- InMoO4 (space group I41md): r2SCAN enthalpy of formation -1.95 eV/atom
- Mo5W7 (space group Cmmm), neutral Mo-on-W antisite (site 2 of 3), 24-atom cell, Mo-rich: r2SCAN formation energy E_f 0.00 eV
- Zn3SeTe2 (space group Cc), (010) surface, 18.8 Å film: HSE06 CBM depth below vacuum 3.47 eV
- Zn8S3Se2Te3 (space group Pm), substitutional Sb on the Se site (site 2 of 2), 1 in 4: vdW-DF (remark: doubtful: it includes the strain energy of another functional's geometry) substitutional energy 2.04 eV
- AlGa2P3 (space group Cc), (010) surface, 17.3 Å film: LDA CBM depth below vacuum 4.47 eV
- Mg8AuAl2 (space group Immm), neutral H interstitial, 44-atom cell, from the pure elements: r2SCAN formation energy E_f 0.08 eV
- Pt5Ru (space group P4/mmm), (110) surface, 7.7 Å film: r²SCAN+SOC WF 5.54 eV
- Ag5Pt7 (space group P2/m): BLYP density of electronic states g(E) within roughly 0.4 eV on either side of the Fermi level 0.841 states/eV per atom
- RbMgAgTe2 (space group I-4m2): SevenNet-0 (machine-learned potential) arithmetic mean of the Voigt and Reuss shear moduli 5.44 GPa, Young's modulus E in the Hill approximation 14.16 GPa, elastic stiffness c11 32.13 GPa, elastic stiffness c12 7.87 GPa, elastic stiffness c13 6.06 GPa, elastic stiffness c33 13.11 GPa
- Zn3MgS4 (space group Cm), (010) surface, 5.8 Å film: SG4 CBM depth below vacuum 3.19 eV
- MoTa (space group I4/mmm): WC calculated energy band gap 0.00 eV
- MnFe4Co (space group P3m1), neutral Mn-on-Fe antisite (next to 3 Co, 6 Fe and 3 Mn), 54-atom cell, from the pure elements: r2SCAN formation energy E_f -0.25 eV
- SnTaS3Se (space group P3m1), substitutional P on the S site (site 2 of 3), 1 in 12: PET-MAD-S 1.6 (machine-learned potential) (remark: doubtful: it includes the strain energy of another functional's geometry) substitutional energy 2.17 eV
- RhV5Si2 (space group P-4m2), neutral Si-site vacancy, 32-atom cell, from the pure elements: r2SCAN formation energy E_f 4.32 eV
- hcp nickel, (10-11) surface, 5.6 Å film: vdW-DF2 WF 4.66 eV; vs measured: Ni (A1 (fcc), Fm-3m): work function = 5.01 eV (photoelectric emission)
- NiHg2TeO6 (space group R-3), substitutional Cd on the Hg site, 1 in 8: N12-SX (remark: not the ground state) calculated widest gap in the density of states around EF 1.891 eV, calculated ε(lowest unoccupied) − ε(highest occupied) 1.891 eV, total spin magnetic moment of the cell 8 μ_B, largest atomic spin magnetic moment 1.738 μ_B